Computed values

| Compound | Symmetry | System | Theory | Isotropic ¹³C hyperfine coupling constant [MHz] | ¹³C anisotropic hyperfine parameter b (A∥ = a + 2b) [MHz] | Spin density integrated over the atom's Voronoi cell [electrons] |
|---|---|---|---|---|---|---|
| C | Fd-3m | Al on C's site next to S on C's site, charge 0, spin 1/2, about Cs symmetry, nucleus: C with 4 C at 1.51 to 1.58 Å, 2.43 Å from the atom with the most spin, mean of 2 alike | DD-PBE0 on HSE06 geometries | 26.0 | -0.78 | 0.012 |